DFT results

According to HSE06@PBE, a (11-20)-oriented InGaAl2N4 surface (P3m1) (film 8.1 angstroms in thickness) has an ionisation energy of 6.24 eV.

According to PBEsol+D3, a (100)-oriented InGaAlSb3 surface (Imm2) (film 4.4 angstroms in thickness) has an electron affinity (EA) of 3.75 eV.

According to Stillinger-Weber (force field), ZnCdSe2 (P-4m2) has a largest normal-mode wavenumber at the simulation cell's Brillouin-zone center of 314.7 cm^-1 and a mixing energy relative to CdSe and ZnSe in the F-43m structure of 14.24 meV/atom.

According to HSE06@PBE, BaCaZr2O6 (P4/mmm) has a computed energy gap of 5.11 eV.